Simulation summary

* Nb3SrS6 [No. 160]: MACE-MPA-0 (machine-learned potential) (remark: without LO-TO splitting) maximum zone-center phonon frequency (no LO-TO splitting) 357 1/cm
* FeTe [Cmme], +2.4% biaxial strain in the (001) plane, other dimensions held: rev-vdW-DF2 N(E) within ~0.4 eV of EF 0.829 states/eV per atom, highest spin moment of any atom 1.920 Bohr magnetons, E_strained − E_unstrained 7.260 meV per atom, average in-plane stress (σxx + σyy)/2 (tensile > 0) 2.087 GPa; vs measured: unstrained FeTe (P4/nmm): ordered moment = 2 μB (for Fe)
* AlGaCu2O4 [No. 164]: HSE06 calculated minimum direct energy gap 4.078 eV
* HfGeSi2O8 [I-4]: SevenNet-0 (machine-learned potential) cell volume per atom 9 Å³/atom
* lanthanum niobate [No. 65], at 1.5 GPa: PBEsol directionally averaged hole effective mass (harmonic mean) 1.304 m_e
* In8TeSSe6 [No. 160], -3% biaxial strain in the (0001) plane: r2SCAN+D3(BJ) directionally averaged hole effective mass (harmonic mean) 0.295 m_e
* Ti2SnPbO6 [No. 123], on the lattice of PbSnZr2O6: PBEsol mean nearest-neighbour distance 2.233 Å, mean distance between the titanium site and the 6 closest atoms 2.068 Å
* Ga3InSe3S [No. 156], +1.2% biaxial strain in the (0001) plane: PBE+D3(BJ) directionally averaged hole effective mass (harmonic mean) 0.188 m_e, E_strained − E_unstrained 2.289 meV per atom, average in-plane stress (σxx + σyy)/2 (tensile > 0) 1.197 GPa